Calculated properties

formula; space group; system; method; computed electronic band gap [eV]; lab value
MgPb₂SSe₂; P3m1, trigonal; -; sX-LDA; 0.57; -
RuRh₈; -; (100) thin film, ~8 Å thick ({110} of the parent cubic lattice), outermost Rh replaced by Au; HSE06 hybrid DFT; 0.00; -
Rb2TeCl4Br2; I4/mmm; -; r2SCAN meta-GGA; 2.38; -
SrCuIn3; I4mm; -; r2SCAN meta-GGA; 0.00; -
K₂PbSnGeSe₄; Cm, monoclinic; -; B3PW91; 1.72; -
Zn₃P₂O₈; P-1, triclinic; -; r2SCAN+D3(BJ); 3.97; -
Ta₄FeZn(101); P4/mcc, tetragonal; thickness t = 7.8 Å; HSE06 hybrid DFT; 0.00; -
SrMg2Rh2; P4/mbm; (100) surface, 3.9 Å film; rMGGAC; 0.00; -
CaPtAuAl₂(100); P4/nmm, tetragonal; thickness t = 8.6 Å; optB88-vdW; 0.00; -
SrAu3Sn3; Pmmn; (001) surface, 9.5 Å film; DFT (PBEsol); 0.00; -
VNi₂Al(110); P4/mmm, tetragonal; thickness t = 9.3 Å; HSE06 hybrid DFT; 0.00; bulk VNi2Al (Heusler, Fm-3m): band gap 0 eV (a metal, no gap)
InAlAs2; P3m1; (11-20) surface, 12.4 Å film; HSE06 hybrid DFT; 1.78; -
SnPt2SSe5; Cm; -; HSE06+D3(BJ); 1.05; -
MgAg₃ZnGa(100); P2₁/m, monoclinic; thickness t = 7.4 Å; HSE06 hybrid DFT; 0.00; -
ZrTiTe₃(010); P2₁/m, monoclinic; thickness t = 3.8 Å; DFT-LDA; 0.00; -
CsK4CuBi2; R-3m; -; HSE06 hybrid DFT; 0.80; -
ScRhAs(10-10); P-62m, hexagonal; thickness t = 11.4 Å; HSE06 hybrid DFT; 0.00; -
Pt₅In(010); C2/m, monoclinic; thickness t = 8.5 Å; HSE06 hybrid DFT; 0.00; -
Al2InSb3; Cmc21; -; HSE06 hybrid DFT; 1.33; -
HfPd2Cu; -; (100) film, about 8 Å thick ({110} on the underlying tetragonal axes), with Au for the outermost Cu; r2SCAN meta-GGA; 0.00; -
CuAg2InTiSe4; P-42m; -; r2SCAN meta-GGA; 1.35; -
RbK₂P(110); Fm-3m, cubic; thickness t = 16.8 Å; r2SCAN+SOC; 0.64; -
Ca₂O₂Cl₃(010); C2/m, monoclinic; thickness t = 4.0 Å; DFT (PBEsol); 0.00; -
RbBa₂BiO₅; Immm, orthorhombic; -; DD-r2SCANH; 4.08; -